First-principles data

V3IrPd2 in Pmma, no. 51 by GGA-PBE → formation energy per atom -0.30 eV atom⁻¹